Calculated properties

With optB88-vdW//rev-vdW-DF2, we obtain for the decomposition of surface-bound BBB to surface-bound B2 and boron adatom on Mo(110) (remark: not checked against measurements) a reaction energy with each species adsorbed separately of 0.65 eV.
Calculations on P on Si's site next to a vacancy of N in β-Si3N4 (P63/m) (charge -1, spin 1/2, on the N site with 3 Si at a mean 1.74 Å, about C1 symmetry, nucleus: N with 3 Si at 1.72 to 1.81 Å, 3.3 Å from the atom with the most spin) with PBEsol on HSE06 geometries (remark: this charge is never the stable one) yield a ¹⁴N Fermi contact hyperfine constant of 31.0 MHz, a dipolar hyperfine coupling T of ¹⁴N (A∥ = A_iso + 2T) of 1.51 MHz, a ¹⁴N quadrupole coupling constant e²qQ/h of -2.13 MHz and a net unpaired spin inside the atomic Voronoi polyhedron of 0.047 electrons.